Calculated properties

Ca₃Gd₄O₉ (No. 146) by r2SCAN -> effective mass of holes in the a–b plane 8.5 m₀, hole effective mass along the c axis 6.7 m₀
C₉H₁₁ClCuN₆ (No. 31) by r²SCAN+rVV10 -> m_h* (∥ b) 1.9 m₀
RbNa8Ga3P6 (Pnma) by r2SCAN -> m_h* (∥ b) 0.61 m₀, hole effective mass along the c axis 1.6 m₀, hole effective mass along a 2.0 m₀
C4H8N2O2S (P-1) by r²SCAN+rVV10 -> hole mass along an axis tilted 9° from [011] 6.0 m₀, hole mass along an axis tilted 23° from [110] 11 m₀, hole mass along an axis tilted 16° from [11̄1] 17 m₀
GeSi₂S₆ (No. 15) by r2SCAN -> hole effective mass at 3 degrees from the direction perpendicular to the bc plane 0.80 m₀, m_h* (∥ b) 0.95 m₀, m_h* (3° from c) 4.1 m₀
C₁₈H₄₂N₄O₄ (No. 2) by r²SCAN+rVV10 -> effective mass of holes at 4° to the b-axis 19 m₀
Rb₄CeO₄ (No. 2) by r2SCAN -> hole effective mass at 4 degrees from the crystallographic a direction 3.8 m₀, effective hole mass at 24 degrees from the direction perpendicular to the a–c plane 12 m₀, hole mass along an axis tilted 10° from [011̄] 27 m₀
Ra₂Rh₃O₈ (No. 2) by r2SCAN -> hole effective mass at 18 degrees from the crystallographic a direction 3.4 m₀, effective mass of holes at 18° to the b-axis 4.0 m₀, m* of holes at 6° from the normal to (001) 6.7 m₀